Computed values

Hf3Zr (space group P-6m2) | r2SCAN | formation energy from the elements: 0.00 eV/atom
Sn₃CdBa (space group I4mm), (112) surface | r2SCAN (remark: on the Cd side of (112), O next to Ba and Cd, H to Ba and Sn) | E_ads(dissociated H₂O, adjacent fragments, r2SCAN): -0.35 eV
Ca₄S₃ (space group Pm3̄m) | vdW-DF3-opt2 | average volume per atom: 25.4 Å³ per atom
ZnBeSi₂P₄ (space group I4̄), point defect Seᵢ | the study of a defect (r2SCAN, against HSE06's band edges) | mid-gap defect formation energy in the most favourable chemical-potential limit: 3.80 eV | interstitial E_f at EF = Eg/2 (elemental chemical potential): 3.24 eV
Bi5CoFe4O15 (space group P1) | r2SCAN | bulk elastic modulus: 77 GPa
AgKCO₃ (space group Ibca) | HSE06 | calculated band-gap energy: 3.79 eV
Ac3AlS6 (space group Cmc21) | TASK | calculated band-gap energy: 3.79 eV
olivine ZnEr₂S₄ | GW (G0W0 from r2SCAN) (remark: 4f levels left out) | calculated band-gap energy: 4.05 eV